rev-vdW-DF2//r2SCAN+rVV10 gives the reaction O-SiHCl2* + OH → O-SiHCl(OH)* + Cl (ligand's substitution by a radical; following O-H* + SiHCl3 → O-SiHCl2* + HCl; the grafted Si is bonded to one O of the surface) on α-cristobalite SiO2(101) with 4.9 single silanols per nm² (1.63 nm² cell) (remark: not checked against measurements; an electron probably moves on adsorption; the surface has already gained unpaired spins) an adsorption energy before reaction (negative if bound) of -1.37 eV.
HSE06 predicts that a pair made of silicon incorporated on the gallium sublattice and cadmium incorporated on the gallium sublattice in gallium mononitride (charge +1, spin 1/2, about C1 symmetry, nucleus: N with 3 Ga at 1.90 to 1.93 Å and 1 Cd at 2.13 Å, 3.53 Å from the atom with the most spin) has a ¹⁴N principal hyperfine coupling constant (smallest in magnitude) of -1.30 MHz, a nitrogen-14 hyperfine interaction tensor eigenvalue with the middle absolute value of -1.32 MHz, a principal ¹⁴N hyperfine coupling constant of largest magnitude of 10.5 MHz and a core polarisation term of the ¹⁴N isotropic HFCC of -3.95 MHz.
r²SCAN predicts that a pair made of nitrogen incorporated on the oxygen sublattice and nitrogen incorporated on the oxygen sublattice in monoclinic hafnium(IV) oxide in P2₁/c (3-fold Hf-coordinated O site (mean distance 2.08 Å) and 3-fold Hf-coordinated O site (mean distance 2.08 Å), total magnetic moment 2 μB for q = +2 and 1 μB for q = +1) (remark: the spin is unsure; this method missed its lab check) has a (+2/+1) charge transition level above the VBM of 1.79 eV and a (+2/+1) charge transition level below the CBM of 2.79 eV.
r2SCAN with semicore states predicts that an In atom (bonded to 5 O at 2.08 to 2.27 Å) in a-In–Ga–Zn–O with cation ratio In:Ga:Zn = 1:2:1 (pristine, quenched model 7) (remark: such values missed their lab check, which had only other elements; a learned potential made the glass) has a ¹¹⁵In C_Q of -178 MHz.